According to PBEsol+DMFT, CuMgF4 [P2_1/c, monoclinic] has a largest lasting moment of a d shell in the paramagnet of 0.969 μB and a largest instantaneous moment of a d shell of 0.986 μB.

According to MACE-MPA-0 (machine-learned potential), CaB2HfO6 [R-3c, rhombohedral] has a volume of 11.7 Å³ per atom.

At the PET-OMat-S (machine-learned potential) level, Sc4CdC2S [P-6m2, hexagonal] shows a bulk modulus of 78 GPa.

According to r2SCAN, Ca4Pt2FeNiN2 [I4/mmm] (-0.8% biaxial strain in the (001) plane) has a volume of 17.3 Å³ per atom.

According to PET-OMat-S (machine-learned potential), monoclinic gadolinium oxide has a lowest optical phonon at the zone centre (negative if imaginary) of 64.30 cm⁻¹.

At the r2SCAN level, In4ScN5 [I4/m, tetragonal] shows a mean electron effective mass of 0.15 electron masses.

At the r2SCAN+SOC level, InY2Se [R-3m, rhombohedral] shows a calculated band gap of 0.00 eV.

According to PBEsol+D3(BJ), Bi2Mg2RbK [P4mm, tetragonal] (remark: doubtful: it includes the strain energy of another functional's geometry) has an energy of mixing from RbMgBi and KMgBi in the P4/nmm structure of 2.834 meV/atom.